Simulation summary

Formula, System, Method, Remark, Result
Ir(111): AlH₂(acac)* -> AlH₂* + acac*, acac: acetylacetonate, rev-vdW-DF2, "this method missed its lab check; a bond is so stretched that an adsorbate may be little more than its pieces; the barrier may be far too high, as the path may not begin at the reactant's lowest pose", activation barrier from the adsorbed reactant 2.35 eV
H₂O* → OH* + H* on Ru(101̄5) at a DMPD precoverage of 1.2 nm⁻², "1.69 nm² cell, dmpd: 2,4-dimethylpentadienyl", rev-vdW-DF2, this method missed its lab check on clean surfaces' barriers, activation barrier from the adsorbed reactant 0.58 eV; reverse activation barrier from the separately adsorbed products 1.34 eV
decomposition of Si₃H₈* to SiH₃SiHSiH₃* + H* on Ni/Si-terminated NiSi(111) preloaded with 1.9 (Cp)/nm², slab cell with a surface area of 1.54 nm², optB88-vdW//rev-vdW-DF2, the same calculation in rev-vdW-DF2 missed its lab check on clean surfaces' barriers; the saddle has no imaginary mode on a rigid slab; getting through the layer probably has a higher barrier, activation barrier from the adsorbed reactant 0.25 eV; reverse activation barrier from the separately adsorbed products 1.66 eV; energy of the transition state relative to the gas-phase reactant -0.54 eV
reaction Co(iPr-amd)2* → Co(iPr-amd)* + iPr-amd* on Si-terminated CoSi2(111) precovered with 6.1 Co per nm², "1.49 nm² cell, iPr-amd: N,N'-diisopropylacetamidinate", RPBE//rev-vdW-DF2, "the program warned about an electronic state; DFT didn't follow the whole path; may be bound too weakly, as this method favours another spin; the reactant is unbound in this method, so this means little", activation barrier from the adsorbed reactant 0.23 eV
the reaction CH3CH2I* → CH2CH2I* + H* on Mo(110) precovered with 1.8 CH2CHCHCH2 per nm², 1.12 nm² cell, r2SCAN+rVV10//rev-vdW-DF2, the same calculation in rev-vdW-DF2 missed its lab check on clean surfaces' barriers; the layer has a lower arrangement that the search missed; the saddle is mainly another motion than the bond's breaking; further bonds break past the saddle, activation barrier from the adsorbed reactant 0.07 eV
the reaction CHCHCCHC* → CHCCHC* + CH* on Si-terminated HfSi(210) (axes b < c < a), -, optB88-vdW//rev-vdW-DF2, the same calculation in rev-vdW-DF2 missed its lab check, activation barrier from the adsorbed reactant 1.56 eV
"H transfer from adsorbed SiHCl₃ to the surface, leaving adsorbed SiCl₃, on Si-terminated C54-TiSi₂(111) already bearing 3.7 N(CH₃)₂ per square nanometer", slab cell with a surface area of 1.36 nm², r2SCAN+rVV10//rev-vdW-DF2, "the same calculation in rev-vdW-DF2 missed its lab check on clean surfaces' barriers; the barrier may be too high, as the path starts above the reactants' lowest state; the layer rearranges into a higher form than its reference, and a lower one may exist; DFT didn't follow the whole path", activation barrier from the adsorbed reactant 1.17 eV; energy of the transition state relative to the gas-phase reactant 0.76 eV
the reaction Al(N(CH3)2)(MeCp)* → Al(MeCp)* + N(CH3)2* on Al-terminated D023-ZrAl3(110), -, r2SCAN+rVV10//rev-vdW-DF2, the same calculation in rev-vdW-DF2 missed its lab check, activation barrier from the adsorbed reactant 0.84 eV
*Ni(CH₂CHCH₂) → *Ni(CH₂CHCH) + *H on NiAl(100) (Al-terminated), -, optB88-vdW//rev-vdW-DF2, the same calculation in rev-vdW-DF2 missed its lab check, activation barrier from the adsorbed reactant 0.84 eV
H₂O* → OH* + H* on Rh(211) precovered with 7.5 O/nm², slab cell with a surface area of 1.07 nm², RPBE//rev-vdW-DF2, -, "activation barrier from the adsorbed reactant 1.42 eV; reverse activation barrier from the separately adsorbed products 1.11 eV; energy of the transition state relative to the gas-phase reactant 1.30 eV; energy of the transition state less that on the clean surface, both relative to the gas 0.66 eV"
reaction Cu(hfac)(cod)* → Cu(hfac)* + cod* on Al-terminated θ-CuAl2(001) precovered with 13.7 H per nm², "1.83 nm² cell, cod: 1,5-cyclooctadiene, hfac: hexafluoroacetylacetonate", RPBE//rev-vdW-DF2, "the surface itself rearranges; the layer rearranges into a higher form than its reference, and a lower one may exist; an adsorbed state may be short-lived; it may split as it lands; the barrier may be too high, as the path starts above the reactants' lowest state; may include a further rebuilding of the surface; the path may rise further; only an estimate, as no saddle converged; further bonds break past the saddle", activation barrier from the adsorbed reactant 1.06 eV
reaction Hf(NH3)CpCl3* → Hf(NH2)CpCl3* + H* on Hf/N-terminated HfN(100), -, r2SCAN+rVV10//rev-vdW-DF2, "the same calculation in rev-vdW-DF2 missed its lab check; an adsorbate's ring lies on the surface, and has nearly left its metal; the barrier may be far too high, as the path may not begin at the reactant's lowest pose", activation barrier from the adsorbed reactant 2.02 eV
Al(CH₃)₃F(a) → Al(CH₃)₃(a) + F(a) on the Pt(111) facet, -, r2SCAN+rVV10//rev-vdW-DF2, the same calculation in rev-vdW-DF2 missed its lab check; a bond is so stretched that an adsorbate may be little more than its pieces; the top lies below the separated reactants or products, activation barrier from the adsorbed reactant 1.78 eV
the reaction (Cp)* → cyclo[CCHCHCHCH]* + H* on Al-terminated RuAl(100) precovered with 3.7 I per nm², 1.07 nm² cell, rev-vdW-DF2, this method missed its lab check on clean surfaces' barriers, "activation barrier from the adsorbed reactant 2.08 eV; reverse activation barrier from the separately adsorbed products 1.48 eV; energy of the transition state less that on the clean surface, both relative to the gas 0.53 eV"
AlH(CH₃)₂* → AlH(CH₃)* + CH₃* on Al-terminated Al₃Ta(110) with 8.6 CH₃ nm⁻² preadsorbed, slab cell with a surface area of 1.4 nm², RPBE//rev-vdW-DF2, "an adsorbed state may be short-lived; the layer has a lower arrangement that the search missed; the surface itself rearranges; the layer rearranges into a higher form than its reference, and a lower one may exist; only an estimate, as no saddle converged; a reactant or product has no intact minimum", activation barrier from the adsorbed reactant 1.72 eV